First-principles data

At the r2SCAN on HSE06 geometries level, a vacancy–S defect pair (V_Ga–S_N) in GaN (charge +1, spin 3/2, about C3v symmetry, nucleus: Ga with 3 N at 1.92 to 1.93 Å and 1 S at 2.29 Å, 3.32 Å from the atom with the most spin, mean of 3 alike) (remark: the ground state is unsure) shows a ⁶⁹Ga quadrupole coupling constant of 30.6 MHz and a site spin magnetisation (Voronoi-cell integration) of 0.008 electrons.
According to PBEsol on HSE06 geometries, a F–Ca defect pair (F_O–Ca_Ga) in beta-Ga2O3 in C2/m (charge +1, spin 1/2, on the O site with 3 Ga at a mean 1.91 Å and the Ga site with 6 O at a mean 2.00 Å, about C1 symmetry, nucleus: Ga with 6 O at 1.93 to 2.07 Å, 2.07 Å from the atom with the most spin) has a ⁶⁹Ga quadrupole coupling constant of 10.1 MHz and a site spin magnetisation (Voronoi-cell integration) of -0.004 electrons.